DFT results

ZrW₄Mo₅ (101) surface (P4/mmm), thickness t = 9.3 Å / HSE06 (remark: doubtful: it includes the strain energy of another functional's geometry) / surface energy: 3.6 J/m2
ScSi₂ (C2/c) / r2SCAN / density of states within about 0.4 eV of the Fermi level: 0.379 states/eV per atom
ordered Cd₀.₅Hg₀.₅Te (Pm), In on the Hg site (In_Hg) (site 1 of 3), 1 out of 6 / LDA (remark: doubtful: it includes the strain energy of another functional's geometry) / substitution energy: 0.3 eV
Ta3B2 (P4/mbm) / r2SCAN / density of states within about 0.4 eV of the Fermi level: 0.266 states/eV per atom
Co₈Au (001) surface (I4/mmm), thickness t = 3.5 Å / r2SCAN / surface energy: 2.2 J/m2
Ni9Al3C (P4/mmm), Pb substituting for Al (site 1 of 2), 8.33% Pb / r2SCAN (remark: doubtful: the average over energy may be far from the value at the Fermi level itself, and can even change the other way) / density of states within about 0.4 eV of the Fermi level: 0.584 states/eV per atom
FeN₄ (110) surface (P-1), thickness t = 5.3 Å / HSE06 (remark: doubtful) / electron affinity: 5.2 eV
Mn₅Si (P-62m), neutral Si antisite on the Mn site (Si_Mn) (next to 10 Mn and 2 Si), 36-atom host supercell, Mn-rich regime / r2SCAN (remark: doubtful: the reference from which the result counts may be unsound) / formation energy: -2.5 eV
TlGeSbBr₆ (P312) / PBEsol / lowest optical phonon at the zone centre (negative if imaginary): 14.89 cm⁻¹
Ca₂Pd₆Sb (100) surface (C2/m), thickness t = 9.5 Å / PBEsol / density of states within about 0.2 eV of the Fermi level: 0.446 states/eV per atom
Ru₄AuAl₅ (110) surface (P4/mmm), thickness t = 4.3 Å / r2SCAN / density of states within about 0.2 eV of the Fermi level: 0.988 states/eV per atom
Sc2GeSe (R-3m), (10-10) surface, 6.6 Å film / PBEsol / mean distance to the nearest neighbour: 2.629 Å / distance between the film's outermost nuclei: 6.895 Å / shortest distance between two atoms: 2.532 Å
InGaB₂As₃Sb (P1) / r2SCAN / mean distance from Ga to its 4 nearest neighbours: 2.505 Å
CaLa₃Te₄ (Cmmm), neutral Ca antisite on the La site (Ca_La) (site 1 of 2), 32-atom host supercell / r2SCAN+D4+SOC / density of states within about 0.4 eV of the Fermi level: 0.531 states/eV per atom
FePtCu (100) surface (Imm2), thickness t = 5.4 Å / PBEsol+DMFT / largest lasting moment of a d shell in the paramagnet: 2.820 μB / largest instantaneous moment of a d shell: 2.944 μB
TiCoGe (Pnma) / HSE06 / theoretical band gap: 0.0 eV
MoRu6Co3 (P3m1) / r2SCAN / density of states within about 0.4 eV of the Fermi level: 0.922 states/eV per atom / spin polarisation near the Fermi level: -20.40 % / largest spin moment on one atom: 1.940 μB
GaAlAsSb (Cm), (010) surface, 5.3 Å film / r2SCAN / mean distance to the nearest neighbour: 2.662 Å / distance between the film's outermost nuclei: 3.643 Å / shortest distance between two atoms: 2.555 Å
CsVSSe₂ (100) surface (P-1), thickness t = 10.9 Å / HSE06 (remark: doubtful: this k-mesh is coarse for a metal) / ionization potential: 4.4 eV
ZrPd2Si2 (I4/mmm), neutral Zr vacancy, 25-atom cell, from the pure elements / MS-PBEl (remark: doubtful: it includes the strain energy of another functional's geometry) / formation energy: 3.7 eV
BaAl₂Sn₂ (100) surface (P4/nmm), thickness t = 5.1 Å / r2SCAN+SOC / work function: 3.8 eV
Co₇Ga₃ (C2/m) / SevenNet-l3i5 (machine-learned potential) (remark: without LO-TO splitting) / highest zone-center phonon: 273 cm-1
SnSTe (P2₁/m) / HSE06 / density of states within about 0.4 eV of the Fermi level: 0.185 states/eV per atom
NiO₂ (P6₃mc), 2D sheet, 1-layer / HSE06+D3 / electron affinity: 6.7 eV